- Cd3CSe (Pmmm), lattice fixed to that of Cd3CTe: LDA density of electronic states g(E) within roughly 0.2 eV on either side of the Fermi level 0.233 states/eV per atom
- Ti5CN4 (R-3m): revPBE density of electronic states g(E) within roughly 0.2 eV on either side of the Fermi level 0.400 states/eV per atom
- Ta3V (P2/m), +1.6% equibiaxial strain in (001), other strain components zero: LDA density of electronic states g(E) within roughly 0.2 eV on either side of the Fermi level 1.516 states/eV per atom
- PdCuNiSn (F-43m), at 5 gigapascals: PBE density of electronic states g(E) within roughly 0.2 eV on either side of the Fermi level 0.500 states/eV per atom, average Fermi velocity 7.041 10⁵ m/s